Task: estimate the r2SCAN + a Boltzmann size-effect model result for Ni2Si [Pnma] ((010) top surface, current along [100], single crystal with fully diffuse surfaces) (remark: not checked against measurements; its bulk resistivity comes from a calculation that missed its lab check).
Answer: thin-film resistivity at 295 K and 5 nm thickness 26.0 uOhm cm, thin-film resistivity at 295 K and 10 nm thickness 22.1 uOhm cm and thin-film resistivity at 295 K and 20 nm thickness 19.7 uOhm cm

Q: What does r2SCAN + a Boltzmann size-effect model give for δ-Pd$_{2}$Al$_{3}$ (single-crystalline, (10-10) top surface, I ∥ [-12-10], specularity parameter p = 0 at all surfaces) (remark: not checked against measurements; its bulk resistivity comes from a calculation that missed its lab check)?
A: The thin-film resistivity at 295 K and 5 nm thickness is 18.6 uOhm cm, the thin-film resistivity at 295 K and 10 nm thickness is 12.6 uOhm cm and the thin-film resistivity at 295 K and 20 nm thickness is 9.15 uOhm cm.

Q: What does r2SCAN + a Boltzmann size-effect model give for C49 hafnium disilicide ((011) surface orientation, in-plane transport direction orthogonal to [100], no grain boundaries, purely diffuse surface scattering) (remark: not checked against measurements; its bulk resistivity comes from a calculation that missed its lab check)?
A: The thin-film resistivity at 295 K and 5 nm thickness is 80.3 uOhm cm, the thin-film resistivity at 295 K and 10 nm thickness is 58.8 uOhm cm and the thin-film resistivity at 295 K and 20 nm thickness is 46.8 uOhm cm.

Q: What does r2SCAN + a Boltzmann size-effect model give for Pt7Cu [Fm-3m] ((001) top surface, current in that plane and perpendicular to [110], single crystal with fully diffuse surfaces) (remark: not checked against measurements; its bulk resistivity comes from a calculation that missed its lab check)?
A: The thin-film resistivity at 295 K and 5 nm thickness is 15.2 uOhm cm, the thin-film resistivity at 295 K and 10 nm thickness is 12.7 uOhm cm and the thin-film resistivity at 295 K and 20 nm thickness is 11.2 uOhm cm.

Q: What does r2SCAN + a Boltzmann size-effect model give for SrPd$_{5}$ [P6/mmm] ((11-20) surface orientation, in-plane transport direction orthogonal to [0001], no grain boundaries, purely diffuse surface scattering) (remark: not checked against measurements; its bulk resistivity comes from a calculation that missed its lab check)?
A: The thin-film resistivity at 295 K and 5 nm thickness is 35.1 uOhm cm, the thin-film resistivity at 295 K and 10 nm thickness is 28.6 uOhm cm and the thin-film resistivity at 295 K and 20 nm thickness is 25.3 uOhm cm.

Task: estimate the r2SCAN + a Boltzmann size-effect model result for α-diplatinum silicide (Fuchs–Sondheimer p = 0, no grain-boundary scattering, averaged over orientations) (remark: not checked against measurements; its bulk resistivity comes from a calculation that missed its lab check).
Answer: thin-film resistivity at 295 K and 5 nm thickness 16.6 uOhm cm, thin-film resistivity at 295 K and 10 nm thickness 11.0 uOhm cm, thin-film resistivity at 295 K and 20 nm thickness 7.84 uOhm cm and thin-film resistivity at 295 K and 50 nm thickness 5.69 uOhm cm

Task: estimate the r2SCAN + a Boltzmann size-effect model result for Nb$_{3}$Be$_{2}$ [P4/mbm] (single-crystalline, (100) top surface, I ∥ [001], specularity parameter p = 0 at all surfaces) (remark: not checked against measurements; its bulk resistivity comes from a calculation that missed its lab check).
Answer: thin-film resistivity at 295 K and 5 nm thickness 34.4 uOhm cm, thin-film resistivity at 295 K and 10 nm thickness 31.7 uOhm cm and thin-film resistivity at 295 K and 20 nm thickness 30.4 uOhm cm

Q: What does r2SCAN + a Boltzmann size-effect model give for L12 ScPd$_{3}$ [Pm-3m] (Fuchs–Sondheimer p = 0, no grain-boundary scattering, averaged over orientations) (remark: not checked against measurements; its bulk resistivity comes from a calculation that missed its lab check)?
A: The thin-film resistivity at 295 K and 5 nm thickness is 25.9 uOhm cm, the thin-film resistivity at 295 K and 10 nm thickness is 19.0 uOhm cm, the thin-film resistivity at 295 K and 20 nm thickness is 15.2 uOhm cm and the thin-film resistivity at 295 K and 50 nm thickness is 12.7 uOhm cm.